First-principles data

## SnGe2SeTe2 (space group P3m1), (11-20) slab, 4.2 Å film
HSE06@PBE results
computed band gap: 1.2 eV